{"formula": "GaNb2Sb3", "sg": "P-4m2, No. 115", "xc": "r²SCAN", "remark": "metallic, and in good metals electrons carry most of the heat", "bulk-to-shear modulus ratio": 1.45, "longitudinal elastic wave velocity (v_l) [km s⁻¹]": 5.28, "shear sound velocity [km s⁻¹]": 3.16, "mean acoustic wave velocity [km s⁻¹]": 3.50, "Debye temperature [K]": 381, "κ_min [W/(m K)]": 0.86}
{"formula": "AlBaPt2", "sg": "Pmmn, No. 59", "xc": "r²SCAN", "remark": "metallic, and in good metals electrons carry most of the heat", "bulk-to-shear modulus ratio": 2.71, "longitudinal elastic wave velocity (v_l) [km s⁻¹]": 3.23, "shear sound velocity [km s⁻¹]": 1.61, "mean acoustic wave velocity [km s⁻¹]": 1.80, "Debye temperature [K]": 187, "κ_min [W/(m K)]": 0.43}